{"formula": "gas-phase ligand exchange Cu(iPr-amd) + AlH(CH3)2 → CuH + Al(iPr-amd)(CH3)2", "case": "iPr-amd: N,N'-diisopropylacetamidinate", "xc": "ωB97M-V//ωB97X-D3(BJ)", "remark": "not checked against measurements", "transition-state enthalpy at 298 K (relative to the separated reactants, singlet path, step 2 of 2) [kJ/mol]": -225.8}